crystal & space group & case & theory & remark & result \\
\hline
bare Cu(110) & - & surface Cu atom (bonded to 12 Cu; 2.5 Å below the surface's top heavy atom; one of 12 alike) & r2SCAN on r2SCAN+rVV10 geometries & - & ground-state q_Bader(Cu) 0.02 e; q_Bader(Cu) with the core hole (hole charge included) 0.55 e \\
initially bare α-quartz SiO2(0001), closed by siloxane bridges, after adsorbing 4.9 HCl per nm² & - & removal of one surface atom as H2O(g), 1.44 nm² cell & HSE06//r2SCAN+rVV10 & not checked against measurements; a rebuilt layer, which a real surface needn't reach; an upper bound & removal energy of the most easily removed site found, with surface species providing any ligands 0.74 eV \\
gaseous ZrMe2 & - & name: dimethylzirconium & PBE0-D3(BJ)//ωB97X-D3(BJ) & not checked against measurements; a ground state's spin is unsure & vertical ionization potential 6.37 eV; adiabatic ionisation potential (AIP) 6.19 eV; vertical first electron affinity 0.49 eV; adiabatic electron affinity Eea 0.56 eV \\
4H-CSi & P6_3mc, no. 186 & Ta_i defect, spin magnetic moments of 0 and 1 μB in charge states +3 and +2, respectively & r2SCAN + one-dimensional multiphonon theory with HSE06 coupling & from an extrapolated curve; other routes probably dominate; such values missed their lab check badly, and real capture can be far faster & direct non-radiative multiphonon capture cross-section for electrons at room temperature, defect initially in charge state +3 3.3e-22 cm² \\
monoclinic O2Zr & - & Li_Zr defect & hybrid DFT (HSE06) & the host's gap may be too narrow & trap level Et − Ev (1-/1+) 1.62 eV; trap depth Ec − Et (1-/1+) 3.65 eV; trap level Et − Ev (3-/1-) 1.67 eV; trap depth Ec − Et (3-/1-) 3.60 eV \\
gaseous BiS & - & name: bismuth monosulfide & CCSD(T)//ωB97X-D3(BJ) & not checked against measurements & vertical ionization potential 7.60 eV; adiabatic ionisation potential (AIP) 7.69 eV; vertical first electron affinity 1.33 eV; adiabatic electron affinity Eea 1.55 eV; negative-ion vertical detachment energy 1.49 eV \\
gas-phase ion-pair dissociation e⁻ + HfBr2 → HfBr⁺ + Br⁻ + e⁻ & - & - & CCSD(T)//ωB97X-D3(BJ) & not checked against measurements & 0 K thermochemical threshold energy 8.25 eV \\
a free-standing (-101) film of 8 cation layers cut from monoclinic (P21/c) HfO2 & - & with 1 × (O replaced by 2 F) on each face per 35 Å² cell & r2SCAN+rVV10 & not checked against measurements & expansion (+) or contraction (−) of the 1–2 cation layer spacing relative to bulk (numbering starts at the outermost layer, both faces averaged) -6.4 %; expansion (+) or contraction (−) of the 2–3 cation layer spacing relative to bulk (numbering starts at the outermost layer, both faces averaged) 4.0 %; expansion (+) or contraction (−) of the 3–4 cation layer spacing relative to bulk (numbering starts at the outermost layer, both faces averaged) 0.5 %; expansion (+) or contraction (−) of the 4–5 cation layer spacing relative to bulk (numbering starts at the outermost layer, both faces averaged) 0.1 % \\